Task: estimate the optB88-vdW result for BaAl2SnO6 (barium aluminum tin oxide) [P4/mmm, #123] (remark: doubtful: it includes the strain energy of another functional's geometry).
Answer: E_f -2.58 eV per atom

Task: estimate the SevenNet-0 (machine-learned potential) result for intermetallic FeCuGa2 [P4/mmm, #123].
Answer: GH 29.64 GPa, Hill Young's modulus EH 81.84 GPa, second-order elastic constant C11 150.7 GPa, second-order elastic constant C12 86.90 GPa, second-order elastic constant C13 104.4 GPa and second-order elastic constant C33 134.3 GPa

Q: What does DFT-LDA give for LaIrSbO6 [P312, #149] (remark: doubtful: it includes the strain energy of another functional's geometry)?
A: The E_f is -2.11 eV per atom.

Q: What does PET-OMat-S (machine-learned potential) give for intermetallic TaRhNi4 [F-43m, #216] (-2% isotropic strain within the (111) plane)?
A: The mean atomic volume is 11.9 A^3/atom.

Task: estimate the PET-OMat-S (machine-learned potential) result for PtPdSb4 (platinum palladium antimonide) [P4/mmm, #123].
Answer: lowest Γ-point phonon frequency excluding acoustic modes (imaginary reported as negative) 60.83 1/cm

Q: What does PBEsol+DMFT give for Ba3HfMn2O9 (barium hafnium manganese oxide) [P-3m1, #164] (strained +4.5% in shear between [0001] and [11-20])?
A: The calculated VBM–CBM gap is 1.56 eV.

Q: What does TASK give for Rb2ZrI3Br3 [R-3m, #166] (at 2 GPa)?
A: The calculated min. direct gap is 2.573 eV.

Q: What does r²SCAN give for In4Bi [P-3m1]?
A: The mean atomic volume is 27.9 A^3/atom.

Task: estimate the HSE result for MgZn2HgSe4 (magnesium zinc mercury selenide) [Ama2, #40].
Answer: E_f -0.86 eV per atom

Q: What does MVS give for intermetallic CoAg3Sn4 [P-3m1, #164]?
A: The DOS within ~0.2 eV of EF is 0.389 states/eV per atom.

Task: estimate the PET-OMat-S (machine-learned potential) result for intermetallic MnPtNi2 [P4/mmm, #123] (remark: without LO-TO splitting).
Answer: highest Γ-point phonon frequency 250 1/cm

Q: What does GGA-PBEsol give for Ba2YFe3O8 (barium yttrium iron oxide) [P4/mmm, #123] (biaxially strained by -2.25% in the (100) plane, cell otherwise fixed) (remark: doubtful)?
A: The energy relative to the unstrained structure is 13.75 meV atom⁻¹ and the ⟨σ∥⟩ (tension positive) is -7.841 GPa.

Q: What does HSE give for intermetallic Co2Pt2Cu3 [C2/m, #12] (+0.75% isotropic strain within the (001) plane)?
A: The net magnetization is 0.69 μ_B/atom.

Task: estimate the r2SCAN+SOC result for MnC18N5H16O4 [P-1] (+3% uniaxial strain along [001]).
Answer: largest local magnetic moment (spin contribution) 3.647 μB and largest orbital moment magnitude on any atom 0.016 μB

Task: estimate the PET-OMat-S (machine-learned potential) result for Sn4Ge7C5 [Pm, #6].
Answer: mean atomic volume 19.1 A^3/atom

Q: What does r²SCAN give for PbFe2F6 (lead iron fluoride) [P-31m, #162]?
A: The E_f is -2.37 eV per atom.